According to MACE-MPA-0 (machine-learned potential), monoclinic LaYNb2O8 [C2] (under biaxial strain of +1.5% in the (010) plane) has an energy relative to the unstrained cell of 4.731 meV/atom and a mean in-plane stress, positive in tension of 3.632 GPa. At the GFN1-xTB (tight binding) level, monoclinic Ga3ScO6 [Cm] (under biaxial strain of -3.6% in the (001) plane) shows an energy relative to the unstrained cell of 21.46 meV/atom and a mean in-plane stress, positive in tension of -9.060 GPa. At the PET-MAD-S 1.6 (machine-learned potential) level, Li2In3Sn2Pb [Pmmm] (+1.5% biaxial strain in the (001) plane, other dimensions held) shows an energy relative to the unstrained cell of 3.083 meV/atom and a mean in-plane stress, positive in tension of 1.311 GPa. According to PET-OMat-S (machine-learned potential), orthorhombic Mn2Co2N [Cmmm] (applied [010]–[100] shear of +1.5%) has an energy relative to the unstrained cell of 0.603 meV/atom and a shear stress of 1.254 GPa. According to rigid-ion Morse (force field), GeSiO4 [P21/c] (+1% uniaxial strain along [010]) has an energy relative to the unstrained cell of 0.905 meV/atom and a uniaxial stress, positive in tension of 3.286 GPa. At the GGA-PBEsol level, GeSi3 [R3m] (+1.2% biaxial strain in the (0001) plane) shows an energy relative to the unstrained cell of 3.710 meV/atom and a mean in-plane stress, positive in tension of 2.362 GPa. According to PET-OMAD-S (machine-learned potential), rhombohedral Hf2Ti2C3N [R3m] (+0.8% axial strain in the [1-100] direction) has an energy relative to the unstrained cell of 0.850 meV/atom and a uniaxial stress, positive in tension of 3.154 GPa. At the PET-MAD-S 1.6 (machine-learned potential) level, hexagonal HfRuP (under biaxial strain of -1% in the (11-20) plane) shows an energy relative to the unstrained cell of 3.136 meV/atom and a mean in-plane stress, positive in tension of -3.480 GPa.